First-principles data

orthorhombic Ni2Si [Pnma, no. 62], interstitial S, most stable site, S next to 4 Ni and 2 Si / r2SCAN meta-GGA / d_min(S-Ni): 2.09 Å / d_min(S-Si): 2.14 Å / separation of the sulfur atom from the closest ideal S-neighboring silicon lattice site: 1.60 Å